In experiments on CuInS2 (chalcopyrite, I-42d), the electron affinity is 4.04 eV. At the DFT-LDA level, the (110) surface of chalcopyrite CuInS2 (space group I-42d) (5.8 Å film) shows an electron affinity of 4.49 eV.